Formula  Space group  System  Method  Result
rhombohedral CuIn2Bi  R3m  -  HSE  density of states within about 0.2 eV of the Fermi energy 0.361 states/eV per atom; mean Fermi speed 10.22 10⁵ m/s
KCaSn2O6  Cmmm  on the lattice of KCaNb2O6  GGA-PBEsol  density of states within about 0.2 eV of the Fermi energy 0.702 states/eV per atom
tetragonal Mg2Sc2Li  I4/mmm  (100) biaxial strain, ε = +3%  WC  density of states within about 0.2 eV of the Fermi energy 1.107 states/eV per atom
tetragonal Zr2GeAs3  P-4m2  -  rSCAN  density of states within about 0.2 eV of the Fermi energy 0.307 states/eV per atom
orthorhombic Sr6ZnGa  Cmmm  -  HSEsol  density of states within about 0.2 eV of the Fermi energy 0.527 states/eV per atom
K2BaIrO5  Immm  -0.5% biaxial strain in the (001) plane  vdW-DF-cx  density of states within about 0.2 eV of the Fermi energy 0.736 states/eV per atom
C15 ZrCr2  Fd-3m  -  LDA+SOC  density of states within about 0.2 eV of the Fermi energy 0.686 states/eV per atom
tetragonal MnAu4Mg3  I4/mmm  -  vdW-DF-C09  density of states within about 0.2 eV of the Fermi energy 0.337 states/eV per atom; spin polarization near the Fermi level -14.15 %; max. atomic spin moment ms 3.839 μB
tetragonal Pd5Cu4  I4/mmm  -  r2SCAN+SOC  density of states within about 0.2 eV of the Fermi energy 0.698 states/eV per atom
cubic V6CrGe  Pm-3  -2.4% axial strain in the [001] direction  r²SCAN  density of states within about 0.2 eV of the Fermi energy 0.795 states/eV per atom; strain energy 6.922 meV atom⁻¹; σ (uniaxial, tension positive) -6.853 GPa
orthorhombic MgScPt4Ga2  Amm2  -  optPBE-vdW  density of states within about 0.2 eV of the Fermi energy 0.340 states/eV per atom
hexagonal CaCo5  P6/mmm  -  GGA-PBEsol  density of states within about 0.2 eV of the Fermi energy 1.512 states/eV per atom; spin polarization near the Fermi level -82.13 %; Hill-averaged shear modulus GH 55.59 GPa; modulus of elasticity (Hill average) 148.0 GPa; C11 196.7 GPa; C12 98.28 GPa
cubic ScNi4Zn  F-43m  -  HSE  density of states within about 0.2 eV of the Fermi energy 0.392 states/eV per atom
orthorhombic Ti5In  Cmmm  -0.75% axial strain in the [010] direction  mBEEF  density of states within about 0.2 eV of the Fermi energy 1.304 states/eV per atom
rhombohedral Cr2SnC  R3m  -  HISS  density of states within about 0.2 eV of the Fermi energy 0.243 states/eV per atom; spin polarization near the Fermi level 60.88 %; max. atomic spin moment ms 3.316 μB
TiRh  P4/mmm  +4.5% shear strain between [100] and [001]  GW (G0W0 from PBE)  density of states within about 0.2 eV of the Fermi energy 1.046 states/eV per atom; mean Fermi speed 3.749 10⁵ m/s
rhombohedral Hf4Co2Cu  R-3m  -  WC  density of states within about 0.2 eV of the Fermi energy 1.026 states/eV per atom
monoclinic Ag2Cd2InGa  Pm  -  GGA-PBEsol  density of states within about 0.2 eV of the Fermi energy 0.300 states/eV per atom
orthorhombic Zr3Ga3Al2  Pmmm  (100) biaxial strain, ε = +0.75%  HSE  density of states within about 0.2 eV of the Fermi energy 0.389 states/eV per atom; strain energy 1.025 meV atom⁻¹; mean biaxial stress (tension positive) 1.015 GPa
MnCo2Mg3  P4/mmm  on the lattice of MnCo2Tl3  HSE  density of states within about 0.2 eV of the Fermi energy 0.402 states/eV per atom; spin polarization near the Fermi level -19.91 %; Hill-averaged shear modulus GH 21.09 GPa; modulus of elasticity (Hill average) 45.20 GPa; C11 56.41 GPa; C12 21.36 GPa
rhombohedral Al2SiSe  R-3m  -  r²SCAN  density of states within about 0.2 eV of the Fermi energy 0.281 states/eV per atom; mean Fermi speed 9.196 10⁵ m/s
Pd2AgSn  P4/mmm  -  PBEsol+SOC  density of states within about 0.2 eV of the Fermi energy 0.554 states/eV per atom; mean Fermi speed 5.123 10⁵ m/s
orthorhombic TiTaMo4  Cmmm  -  PBEsol+SOC  density of states within about 0.2 eV of the Fermi energy 0.586 states/eV per atom
Zr4N5  I4/m  +1.6% biaxial strain in the (001) plane  SCAN  density of states within about 0.2 eV of the Fermi energy 0.219 states/eV per atom
orthorhombic HfPd2Cu  Pmmn  -  BEEF-vdW  density of states within about 0.2 eV of the Fermi energy 0.425 states/eV per atom; E − E(I4/mmm) 10.98 meV atom⁻¹
Ba2IrO4  I4/mmm  +0.8% biaxial strain in the (100) plane  rVV10  density of states within about 0.2 eV of the Fermi energy 0.536 states/eV per atom
monoclinic Co2Ag3Al2  C2/m  -  WC  density of states within about 0.2 eV of the Fermi energy 0.682 states/eV per atom
orthorhombic CaIrGaSn  Cmc21  under 1.5 GPa  r2SCAN+SOC  density of states within about 0.2 eV of the Fermi energy 0.440 states/eV per atom
trigonal SrLaZn2Si2  P-3m1  (0001) biaxial strain, ε = +0.75%  BLYP  density of states within about 0.2 eV of the Fermi energy 0.405 states/eV per atom; strain energy 1.227 meV atom⁻¹; mean biaxial stress (tension positive) 1.038 GPa
rhombohedral Bi3S4  R-3m  -  OFR2  density of states within about 0.2 eV of the Fermi energy 0.340 states/eV per atom
CsRbIrCl4Br2  I-4m2  -  MS-PBEl  density of states within about 0.2 eV of the Fermi energy 0.723 states/eV per atom; spin polarization near the Fermi level -86.62 %; max. atomic spin moment ms 0.619 μB
orthorhombic Y2PbSi  Amm2  keeping the Y2SiGe lattice  HSE  density of states within about 0.2 eV of the Fermi energy 0.339 states/eV per atom; mean Fermi speed 6.599 10⁵ m/s